We ran optB88-vdW//rev-vdW-DF2 on c-C(CH<sub>2</sub>CH<sub>3</sub>)(O)CHCHCHCH/Ru(0001) (remark: the same calculation in rev-vdW-DF2 missed its lab check) and found that its formation energy (against CH4(g), H2O(g) and H2(g)) is 5.42 eV. We ran RPBE//rev-vdW-DF2 on the SiH<sub>2</sub>CH<sub>3</sub> adsorbate on Mo(110) (remark: the same calculation in rev-vdW-DF2 missed its lab check) and found that its formation energy (against CH4(g), SiH4(g) and H2(g)) is -1.31 eV. When interstitial O in amorphous InGaZnO4 (at a site where it rests at charge 0 as a peroxide ion, with O bonded to Zn at 2.05 Å, Ga at 2.07 Å, and O bonded to Ga at 1.95 Å, Zn at 2.10 Å, In at 2.28 Å, Fermi level at the conduction band minimum, against ½O2) is calculated with r2SCAN (remark: a learned potential made the glass; not checked against measurements, and a related check on crystals missed; a single hole may be bound too weakly; one site in one model), the formation energy (charge -1) is -0.17 eV.